DFT results

crystal & case & functional & remark & result \\
\hline
O-covered Pt(111) (0.25 ML, fcc sites, 2×2) & Ru atom (in C8H10O2Ru; bonded to 6 C, and to O of the surface) of the adsorbed product of the step Ru(dmbd)(CO)3 → Ru(dmbd)(CO)2* + CO* (dmbd = 2,3-dimethylbutadiene), coverage 0.94 per nm² & RPBE ΔSCF on r2SCAN+rVV10 geometries & its lab check passed, but had no case like this; the program warned about the relaxation's electronic state; its calibration, in a metal, may not carry over; the product may have lower forms; less sure for a transition metal in a compound & Ru 3d5/2 BE (vs. E$_{F}$, one-point calibration to experiment) 280.51 eV \\
Ru(0001)-(2×2) with 0.25 ML of O in hcp sites & surface Ru atom (bonded to O and 9 Ru, and to Pt of the adsorbate; 1.1 Å below the adsorbate-free surface's top heavy atom; one of 3 alike) beside intact adsorbed Pt(MeCp)Me3, coverage 0.99 per nm² & PBEsol ΔSCF on r2SCAN+rVV10 geometries & its lab check passed, but had no case like this; partly dissociated, with a bond stretched by over 18% & Ru 3d5/2 BE (vs. E$_{F}$, one-point calibration to experiment) 280.10 eV; binding energy offset of the ruthenium 3d5/2 photoemission peak from the substrate's own peak 0.11 eV \\
GaN(10$\bar{1}$0) (clean surface) & Ru atom (in O4Ru; bonded to 4 O, and to N of the surface) of reacted RuO4 (split into O3Ru (on Ga and N) and O (on Ga)), coverage 1.01 per nm² & r2SCAN ΔSCF on r2SCAN+rVV10 geometries & its lab check passed, but had no case like this; its calibration, in a metal, may not carry over; other products may be lower; less sure, as electrons probably drifted into a level that the hole pulls down; functionals disagree widely; less sure for a transition metal in a compound & Ru 3d5/2 BE (vs. E$_{vac}$ of the adsorbate-free surface, one-point calibration to experiment) 289.09 eV \\
bare Cu(111) slab & Ru atom (bonded to 8 C, and to Cu of the surface) of intact adsorbed RuCpEt(CO)2, coverage 1.14 per nm² & RPBE ΔSCF on r2SCAN+rVV10 geometries & its lab check passed, but had no case like this; its calibration, in a metal, may not carry over; less sure for a transition metal in a compound & Ru 3d5/2 BE (vs. E$_{F}$, one-point calibration to experiment) 280.68 eV \\
O-covered Ir(111) (0.25 ML, fcc sites, 2×2) & Ru atom (in C7H9Ru; bonded to 5 C, and to O and 3 Ir of the surface) of the adsorbed product of the step Ru(EtCp)2 → Ru(EtCp)* + EtCp*, coverage 0.98 per nm² & PBEsol ΔSCF on r2SCAN+rVV10 geometries & its lab check passed, but had no case like this; its calibration, in a metal, may not carry over; the product may have lower forms; less sure for a transition metal in a compound & Ru 3d5/2 BE (vs. E$_{F}$, one-point calibration to experiment) 279.92 eV \\
hydroxylated monoclinic HfO2(-111), with 2.3 terminal OH, 2.3 bridging OH and 2.3 H2O per nm² & Ru atom (bonded to 4 O, and to 2 O of the surface) of intact adsorbed RuO4, coverage 0.76 per nm² & HSE06 ΔSCF on r2SCAN+rVV10 geometries & its lab check passed, but had no case like this; its calibration, in a metal, may not carry over; a bond of the surface opens; less sure, as electrons probably drifted into a level that the hole pulls down; functionals disagree widely; less sure for a transition metal in a compound & Ru 3d5/2 BE (vs. E$_{vac}$ of the adsorbate-free surface, one-point calibration to experiment) 293.01 eV \\
hydroxylated α-cristobalite SiO$_{2}$(101) (single silanols, 4.9 OH/nm²) & Ru atom (in HORu; bonded to O, and to O of the surface) of the adsorbed product of the step O-Ru(C5H5)* + H2O + H2O → O-Ru(OH)* + CpH + H2O (earlier: RuCp2 binds at O-H and loses Cp as CpH), coverage 0.61 per nm² & HSE06 ΔSCF on r2SCAN+rVV10 geometries & its lab check passed, but had no case like this; its calibration, in a metal, may not carry over; the product may have lower forms; less sure, as electrons probably drifted into a level that the hole pulls down; about the mean of a spin-split line; functionals disagree widely; less sure for a transition metal in a compound & Ru 3d5/2 BE (vs. E$_{vac}$ of the adsorbate-free surface, one-point calibration to experiment) 288.79 eV \\
bare Rh(111) slab & Ru atom (in C5H5Ru; bonded to 5 C, and to 3 Rh of the surface) of reacted RuCp2 (split into C5H5Ru (on Rh) and C5H5 (on Rh)), coverage 1.01 per nm² & r2SCAN ΔSCF on r2SCAN+rVV10 geometries & its lab check passed, but had no case like this; its calibration, in a metal, may not carry over; other products may be lower; less sure for a transition metal in a compound & Ru 3d5/2 BE (vs. E$_{F}$, one-point calibration to experiment) 279.69 eV \\
RuAl(110) (clean surface) & surface Ru atom (bonded to 6 Al and 4 Ru, and to Ru of the adsorbate; 0.1 Å above the adsorbate-free surface's top heavy atom; Ru-Al 2.53 to 2.63 Å, Ru-Ru 2.98 to 3.10 Å, Ru-adsorbate Ru 3.02 Å) beside intact adsorbed (benzene)(1,3-cyclohexadiene)ruthenium, coverage 1.00 per nm² & r2SCAN ΔSCF on r2SCAN+rVV10 geometries & its lab check passed, but had no case like this; partly dissociated, with a bond stretched by over 18%; its calibration, in a metal, may not carry over; at best metastable, as a reacted form is lower & Ru 3d5/2 BE (vs. E$_{F}$, one-point calibration to experiment) 278.66 eV \\